First-principles data

## α-cristobalite SiO2(101) with 4.9 single silanols per nm², etch step (*O)2SiF2 + SF4(g) → (*O)SiF3 + *OSF3 (SF4 breaking the Si-O back bond; once the site has reacted with 1 HF), 1.63 nm² cell
HSE06-D3(BJ)//r2SCAN+rVV10 results
remark: not checked against measurements
E_ads of the reactant (negative if bound): -0.47 eV
product energy minus the sum of the isolated reactant energies: 0.48 eV
net energy change from non-interacting reactants to product at the preferred site among those tested: 0.06 eV

## H-covered Si(001)-2×1 with rebonded SB steps, reaction SiCl2(g) + H* → SiHCl2* (insertion in a surface bond) at a surface Si atom that is rebonded to a step, 4.73 nm² cell
ωB97M-V//r2SCAN+rVV10 with a CCSD(T) cluster correction results
remark: not checked against measurements
reactant adsorption energy (negative if bound): -0.59 eV
reaction energy with the separated reactants as the zero of energy, to the product: -1.99 eV